Compound  Method  Remark  log10 of the forward rate constant in s⁻¹ at 200 °C  log10 of the forward rate constant in s⁻¹ at 300 °C  log10 of the forward rate constant in s⁻¹ at 400 °C  Common logarithm of the rate constant of the back reaction in s⁻¹ per site, at 300 °C and unit coverages
H-transfer step from adsorbed CHC(O)CC(C)O to the Mo(321) surface, CHC(O)CC(C)O* → CC(O)CC(C)O* + H*  harmonic transition-state theory on rev-vdW-DF2  this method missed its lab check on barriers  5.1  6.5  7.5  6.0